Calculated properties

When a (110)-oriented surface of ScHfIrPd (#216) (9.2 Å film) is calculated with vdW-DF-C09 (remark: doubtful), the density of states within about 0.2 eV of the Fermi level is 0.629 states/eV per atom.
We ran DFT (PBEsol) on CoPt2O6 (P-31m) and found that its lowest optical phonon at the zone centre (negative if imaginary) is 155.8 cm⁻¹.
When Hf4Zn2In5 (P2/m) is calculated with rVV10, the density of states within about 0.4 eV of the Fermi level is 0.437 states/eV per atom.
We ran SevenNet-0 (machine-learned potential) on ZrTi₂Pt₃Si₃ (#156) and found that its formation energy is -0.97 eV per atom.
We ran hybrid DFT (HSE06) on BaSr₂Ag₃O₆ (#12) and found that its calculated band gap is 0.00 eV.
We ran PET-OMat-S (machine-learned potential) on the point defect Agᵢ (q = 0) in Ag₂CuAl₉ (#147) (36-atom cell, from the pure elements) and found that its formation energy is 0.55 eV.
When a (010)-oriented surface of Sc₅HfZn₆ (#65) (20.9 Å film) is calculated with hybrid DFT (HSE06) (remark: doubtful: it includes the strain energy of another functional's geometry), the surface energy is 1.50 J/m².
We ran PET-OMat-S (machine-learned potential) on Nb₂Mo₃ (#12) and found that its formation energy is -0.06 eV per atom.
We ran HISS+SOC on a (11-20)-oriented surface of Ca₂LaBiO₆ (#148) (12.0 Å film) and found that its electron affinity is 3.09 eV.
When the (010) surface of Cu2Zn3 (Fdd2) (9.2 Å film) is calculated with HSEsol, the density of states within about 0.2 eV of the Fermi level is 0.267 states/eV per atom.
We ran DFT (PBEsol) on the point defect Cd_Ni in L12 Ni₃Fe (1 in 24) (remark: doubtful) and found that its net spin moment of the cell is 36.61 μB.
We ran DFT (r2SCAN) on Cd₂SnSe₂S₂ (#1) and found that its formation energy is -0.62 eV per atom.
We ran DFT (r2SCAN) on the point defect Ir_Si in hexagonal pentatitanium trisilicide (1 in 12) and found that its lattice constant a is 7.457 Å, its lattice constant c is 5.125 Å, its mean distance from the doped site to its 11 nearest neighbours is 2.707 Å and its change in volume per atom is 0.555 %.
We ran DFT (r2SCAN) on the point defect F_O (site 5 of 7) in BaV₂P₄O₁₄ (#2) (1 in 28) and found that its substitution energy is 0.90 eV.
When a (110)-oriented surface of MnNi₂Ga₃ (#123) (7.7 Å film) is calculated with N12 (remark: doubtful: it includes the strain energy of another functional's geometry), the surface energy is 1.56 J/m².
When the point defect Va_V (q = 0) (8-fold site) in V₃Au₂ (#139) (25-atom cell) is calculated with vdW-DF-C09, the density of states within about 0.4 eV of the Fermi level is 0.882 states/eV per atom.
When ErCoSi₂ (#63) is calculated with DFT (r2SCAN), the magnetic moment is 0.75 μB per atom.
When Cs₂TiF₄Cl₂ (#12) is calculated with DFT (r2SCAN) (remark: doubtful), the electron effective mass is 9.03 electron masses.
We ran hybrid DFT (HSE06) on the point defect Ge_P in TaPO₅ (#129) (1 in 8) and found that its calculated widest gap near the Fermi level is 5.344 eV and its calculated gap between filled and empty levels is 0.000 eV.
When a neutral Te vacancy in CaTlTeI (R3m) (28-atom cell) is calculated with hybrid DFT (HSE06), the calculated widest gap near the Fermi level is 1.437 eV and the calculated gap between filled and empty levels is 1.251 eV.
We ran PET-MAD-S 1.6 (machine-learned potential) on a (110)-oriented surface of Ti₄AgAl₅ (#123) (6.0 Å film) and found that its surface energy is 1.73 J/m².
When LaIrGe₂Si (#107) is calculated with r2SCAN+D3(BJ), the density of states within about 0.4 eV of the Fermi level is 0.298 states/eV per atom.
We ran hybrid DFT (HSE06) on a (100)-oriented surface of BaSbO₂Cl (#63) (11.6 Å film) and found that its ionization energy is 5.61 eV.
We ran TM on a neutral Mn vacancy (4-fold site) in Cr3Mn3O8 (C2/m) (28-atom cell) (remark: not the ground state) and found that its net spin moment of the cell is 39 μB and its largest spin moment on one atom is 4.378 μB.